Simulation summary

Hg4 Mg1 Se1 Te5 Zn1 in Cm, No. 8 by HISS => harmonic average of the effective mass of holes over crystal directions 0.162 m_e, enthalpy of mixing ΔH_mix from the Cm end members Hg₄Zn₂SeTe₅ and Hg₄Mg₂SeTe₅ -10.85 meV per atom
Al1 As2 Ga4 Sb3 in Cm, No. 8 by DFT-r2SCAN => harmonic average of the effective mass of holes over crystal directions 0.108 m_e
In3 N6 Sc2 Y1 in P3̄m1, No. 164 by DFT-r2SCAN => harmonic average of the effective mass of holes over crystal directions 0.442 m_e
Ba1 Se4 Tl2 in Cccm, No. 66 by DFT-r2SCAN => harmonic average of the effective mass of holes over crystal directions 0.717 m_e
CsKRb2Li4Te4 in I4mm by r2SCAN+D4 (remark: doubtful) => harmonic average of the effective mass of holes over crystal directions 0.853 m_e
K1 O2 Rh1 in P6₃/mmc, No. 194 by DFT-PBEsol => harmonic average of the effective mass of holes over crystal directions 6.078 m_e, Hill shear modulus 69.10 GPa, aggregate Young's modulus Y (VRH) 175.4 GPa, elastic constant C11 261.6 GPa, elastic constant C12 89.35 GPa
Ac1 As1 N3 P1 Zn2 in Cm, No. 8 by DFT-PBEsol => harmonic average of the effective mass of holes over crystal directions 0.932 m_e
C2 Ca1 N4 Zn1 in R3̄m, No. 166, 1 + 1 superlattice by DFT-r2SCAN => harmonic average of the effective mass of holes over crystal directions 0.973 m_e
MgBeSe2 in I-42d by DFT-PBEsol => harmonic average of the effective mass of holes over crystal directions 0.471 m_e, Hill shear modulus 26.93 GPa, aggregate Young's modulus Y (VRH) 70.51 GPa, elastic constant C11 93.78 GPa, elastic constant C12 48.41 GPa
As1 Cd1 N1 Th1 in R3̄m, No. 166 by DFT-PBEsol => harmonic average of the effective mass of holes over crystal directions 0.505 m_e, Hill shear modulus 50.15 GPa, aggregate Young's modulus Y (VRH) 128.5 GPa, elastic constant C11 169.5 GPa, elastic constant C12 76.50 GPa
Sc2InGa3N6 in P-3m1 by GAM => harmonic average of the effective mass of holes over crystal directions 0.710 m_e
F6 Pb1 Sr1 in R3̄, No. 148 by WC (remark: doubtful) => harmonic average of the effective mass of holes over crystal directions 5.394 m_e
Ag2 Ca1 Se1 Te1 in P3m1, No. 156 by DFT-PBEsol => harmonic average of the effective mass of holes over crystal directions 0.169 m_e, Hill shear modulus 19.97 GPa, aggregate Young's modulus Y (VRH) 53.44 GPa, elastic constant C11 84.96 GPa, elastic constant C12 43.91 GPa
Al3 As3 In1 Sb1 in P3m1, No. 156 by DFT (LDA) => harmonic average of the effective mass of holes over crystal directions 0.183 m_e
As1 Ca1 S3 in R3̄, No. 148 by r2SCAN+D3(BJ) => harmonic average of the effective mass of holes over crystal directions 1.685 m_e, Γ-point frequency of the computational cell's topmost phonon branch 423.6 1/cm
Al1 Na1 Po2 in I4/mcm, No. 140 by DFT-r2SCAN (remark: doubtful) => harmonic average of the effective mass of holes over crystal directions 0.621 m_e
Hg2 Mg1 Te4 Zn1 in Pmm2, No. 25 by r2SCAN+rVV10+SOC => harmonic average of the effective mass of holes over crystal directions 0.115 m_e
Ba4 N2 S2 Sr1 in C2/m, No. 12 by r2SCAN+SOC => harmonic average of the effective mass of holes over crystal directions 1.647 m_e, enthalpy of mixing ΔH_mix from the C2/m end members Sr₅N₂S₂ and Ba₅N₂S₂ 11.96 meV per atom
K1 O1 Rb1 in F4̄3m, No. 216 by DFT-PBEsol (remark: doubtful) => harmonic average of the effective mass of holes over crystal directions 3.364 m_e
O1 Rb2 S1 Se1 Zn2 in Cm, No. 8 by DFT-PBEsol => harmonic average of the effective mass of holes over crystal directions 0.652 m_e, Hill shear modulus 19.59 GPa, aggregate Young's modulus Y (VRH) 48.84 GPa, Γ-point frequency of the computational cell's topmost phonon branch 637.2 1/cm, enthalpy of mixing ΔH_mix from the C2/m end members Rb₂Zn₂OS₂ and Rb₂Zn₂OSe₂ 4.316 meV per atom, νH 0.246
Cs3RbN6Br2 in P4 by SCAN+rVV10 (remark: doubtful) => harmonic average of the effective mass of holes over crystal directions 2.967 m_e
Ca2BiTaO6 in R-3 by r2SCAN+D3(BJ)-ATM => harmonic average of the effective mass of holes over crystal directions 0.569 m_e
C4 Si3 Ti1 in R3m, No. 160 by SCAN+rVV10 => harmonic average of the effective mass of holes over crystal directions 0.699 m_e
Li2CdSiSeTe3 in Cm by DFT-PBEsol (remark: doubtful) => harmonic average of the effective mass of holes over crystal directions 0.770 m_e
TlZnF3 in Pm-3m by DFT-PBEsol (remark: doubtful) => harmonic average of the effective mass of holes over crystal directions 1.668 m_e
Ge1 Li1 P1 in R3m, No. 160 by TASK => harmonic average of the effective mass of holes over crystal directions 0.501 m_e
Cd1 Pb3 Se3 Te1 in R3m, No. 160 by DFT (LDA) => harmonic average of the effective mass of holes over crystal directions 0.480 m_e, Hill shear modulus 9.68 GPa, aggregate Young's modulus Y (VRH) 26.20 GPa, elastic constant C11 66.87 GPa, elastic constant C12 52.45 GPa
Au4Se4IBr3 in P1 by DFT-r2SCAN (remark: doubtful) => harmonic average of the effective mass of holes over crystal directions 1.351 m_e
Cs2 I6 Lu1 Na1 in Fm3̄m, No. 225 by N12 (remark: doubtful) => harmonic average of the effective mass of holes over crystal directions 1.065 m_e
Lu1 O7 Sc1 Ti2 in C2, No. 5 by AM05 (remark: doubtful) => harmonic average of the effective mass of holes over crystal directions 1.753 m_e
GeSiS2Se2 in C2 by SCAN+rVV10 => harmonic average of the effective mass of holes over crystal directions 1.119 m_e
Zn5S4Te in I-4m2 by r2SCAN+D3(BJ) => harmonic average of the effective mass of holes over crystal directions 0.471 m_e